Computed values

ordered SrSe0.5S0.5 in #166 / r2SCAN / volume per atom: 29.2 Å³ per atom
Ba24Sr7MnO32 in #160 / r2SCAN / bulk modulus B0: 72 GPa
CsZnScSe3 in Cmcm / r2SCAN+rVV10 / mass density: 4.82 g/cc / energy above the convex hull of competing phases: -22 meV/atom / E_coh: 4.01 eV/atom
Mn3Pd5 (221) surface in #65 / r2SCAN / r2SCAN molecular adsorption energy of H2S: -0.46 eV
TiV2Mo in Immm, (110) surface / r2SCAN+rVV10 / workfunction: 4.31 eV
ErNi2Al3 in #191, boron at an interstitial site / r2SCAN (remark: 4f moments left out) / Eb of one added B atom: -1.05 eV / lattice volume expansion due to a single boron interstitial: 3.4 Å^3 / net cell magnetic moment change ΔM for one added B atom: 0.00 Bohr magnetons
Rb2RuONI5 in #62 / r2SCAN+rVV10 / formation energy per atom: -0.88 eV/atom
CaLa8Sc7O24 (021) surface in #2 / PBEsol / workfunction: 5.84 eV
Al8Ge in #139 / r2SCAN / net magnetization: 0.00 μB/atom
Sc5Se6 in C2/m, compare: mixture / RPBE against the same mixture relaxed again / E_RPBE(compound) − E_RPBE(competing-phase mixture): -17 meV/atom
CuGe64 in R-3m / r2SCAN / formation energy per atom: 0.03 eV/atom
beryllium arsenide (Be3As2) in #206, no spin / rev-vdW-DF2 / mass density: 3.96 g/cc
Li4Ag7Cd in #2 / r2SCAN / volume per atom: 16.8 Å³ per atom
Cr5Ge3C in #193 / r2SCAN+rVV10 / formation energy per atom: 0.01 eV/atom
Na2AgF4 in #14 / r2SCAN / net magnetization: 0.00 μB/atom
Ga2GeO5 in #2 / r2SCAN / EST(h⁺): 0.683 eV / energy of the self-trapped hole level above the valence band maximum: 1.87 eV
Sc5C (01-12) surface in #166 / r2SCAN / surface energy per unit area: 1.39 J/m²
WNi in #11 / r2SCAN / bulk modulus B0: 283 GPa
Ti6CN2 in #12 / r2SCAN / G: 88 GPa / elastic modulus (E): 226 GPa
CaV2O4 in #70 / r2SCAN+U / formation energy per atom: -2.73 eV/atom
barium superoxide (Ba(O2)2) in #2 / HSE06 / computed smallest direct gap: 2.39 eV / mass density: 3.87 g/cc / energy above the convex hull of competing phases: 70 meV/atom
Y5SbTe4 in I4/m / PBEsol / formation energy per atom: -1.37 eV/atom
Bi4As3Se in #6 / r2SCAN+rVV10 / formation energy per atom: -0.07 eV/atom
RbWOBr4 in C2/m / r2SCAN / net magnetization: 0.00 μB/atom
K3Au4 (010) surface in #63 / r2SCAN / workfunction: 1.67 eV
Sm2O2Se in #164 / r2SCAN+rVV10 / bulk modulus B0: 117 GPa
BaAu2As4 in #70 / r2SCAN / bulk modulus B0: 40 GPa
CeNdS2 in #166 / r2SCAN+rVV10 / formation energy per atom: -2.35 eV/atom
CuAlSnSe4 (116) surface in #82 / r2SCAN+rVV10 (remark: may be polar) / surface energy per unit area: 0.69 J/m²
GaTaO3 in #148 / the RPA on parting layers (on PBEsol's orbitals, with r2SCAN+rVV10's spacing and relaxation) / RPA interlayer binding energy: 12.2 meV/Å^2
Ca2Pd3Cu in R-3m, (21-31) surface / r2SCAN+rVV10 / surface energy per unit area: 1.39 J/m²
GdNi5 in #191 / r2SCAN / mass density: 9.34 g/cc / energy above the convex hull of competing phases: -30 meV/atom / E_coh: 4.82 eV/atom / DOS at the Fermi level: 0.71 per eV per atom [experiment: density = 9.07 g/cm³ (CaCu5 type, X-ray density from lattice constants)]